Calculated properties

formula, space group, case, method, remark, ω_max(Γ) [cm⁻¹]
tetragonal HfPd₆Zn, P4/mmm, +1.5% (001) biaxial strain, SevenNet-0 (machine-learned potential), without LO-TO splitting, 170
tetragonal Na₂PSe₄Tl, I4̄2m, pressure: 4 GPa, DFT-HSE06, without LO-TO splitting, 450
orthorhombic Al₂SSe₃Sn₂, Fmm2, under uniaxial strain of -3% in the [010] direction, PET-OMat-S (machine-learned potential), without LO-TO splitting, 426
tetragonal Al₂Se₅, I4/m, "under uniaxial strain of +2% in the [100] direction, other dimensions fixed", DFT-r2SCAN, without LO-TO splitting, 415
tetragonal Hf₃NbRh₂, P4/mmm, -, PET-MAD-S 1.6 (machine-learned potential), without LO-TO splitting, 212
orthorhombic AgCNO, Cmcm, -2% (100) biaxial strain, rVV10, without LO-TO splitting, 2092
Pd2NiRu5, I4/mmm, -, PET-OMat-S (machine-learned potential), without LO-TO splitting, 224
cubic Cu₄ZnZr, F4̄3m, lattice fixed to that of ZrAuCu₄, DFT-HSE06, without LO-TO splitting, 322
Cu5As, Cmmm, -, DFT-PBEsol, without LO-TO splitting, 227
Nb6RuSn, Pm-3, -, DFT-PBEsol, without LO-TO splitting, 257
orthorhombic CuMo, Pmma, -, DFT-HSE06, without LO-TO splitting, 253
orthorhombic S₅SeZn₆, C222, -, DFT-r2SCAN, without LO-TO splitting, 328